Calculated properties

| formula | symmetry | method | Te 5p orbital occupancy per atom | occupied Te 5p band center relative to the Fermi level [eV] |
|---|---|---|---|---|
| barium silver telluride BaAg₃Te₃ | P6₃/m, no. 176 | r2SCAN+rVV10 | 4.8 | -2.15 |